Task: estimate the r²SCAN result for Al5PAs3Sb (space group Cm).
Answer: density 3.612 g/cm³, mean NN distance 2.447 angstrom, unit-cell parameter a 13.43 angstrom, b-axis length 4.057 angstrom, unit cell dimension c 9.935 angstrom and conventional unit cell angle β 119.5 degrees

Task: estimate the SevenNet-l3i5 (machine-learned potential) result for Ta$_2$NbSi$_6$ (space group C222, No. 21) ((001) biaxial strain, ε = +2%).
Answer: atomic volume 15.1 Å^3/atom

Q: What does PBEsol give for NiCoB$_2$ (space group P2$_1$/m, No. 11) (-0.5% [100] uniaxial strain)?
A: The unit-cell parameter a is 3.861 angstrom, the b-axis length is 2.969 angstrom, the unit cell dimension c is 5.366 angstrom, the density is 7.519 g/cm³, the mean NN distance is 1.935 angstrom and the min. Co–1NN distance is 2.080 angstrom.

Q: What does LAK give for LiLu4InS8 (space group F-43m)?
A: The hole effective mass m$_h$* harmonically averaged over directions is 0.621 mₑ.

Task: estimate the GFN1-xTB (tight binding) result for Ga3InO6 (space group R3).
Answer: atomic volume 11.1 Å^3/atom

Q: What does PET-OMat-S (machine-learned potential) give for Pb$_5$SSe$_2$Te$_2$ (space group R3m, No. 160)?
A: The atomic volume is 31.5 Å^3/atom.

Task: estimate the PBE result for PdNiGe$_2$ (space group Pmn2$_1$, No. 31).
Answer: ΔH$_f$ -0.34 eV atom⁻¹

Q: What does PBEsol give for NaTlSb$_2$Se$_4$ (space group C2/m, No. 12)?
A: The ⟨d$_{NN}$⟩ (Se site, 6-fold coordination) is 2.988 angstrom.